Simulation summary

B3LYP-D4/C-PCM with 12 explicit outer waters run on [Ni(C₆H₄O₂)(H₂O)₄] in aqueous solution, octahedral, triplet, ligand bound by 2 phenolic O; ligand, in any protonation state: catecholate finished: mean bond length from Ni to the ligand's phenolic O = 2.046 Å, ⟨r(Ni–OH2)⟩ = 2.134 Å, number of hydrogen bonds donated to outer-sphere water molecules = 8, number of H-bonds accepted by the solute from the outer waters = 8
B3LYP-D4/C-PCM with 12 explicit outer waters run on [Ni(C₆H₄O₂)₂(H₂O)₂]2- in aqueous media, octahedral, triplet, ligand bound by 4 phenolic O; ligand, in any protonation state: catecholate finished: mean bond length from Ni to the ligand's phenolic O = 2.071 Å, ⟨r(Ni–OH2)⟩ = 2.156 Å, number of hydrogen bonds donated to outer-sphere water molecules = 4, number of H-bonds accepted by the solute from the outer waters = 8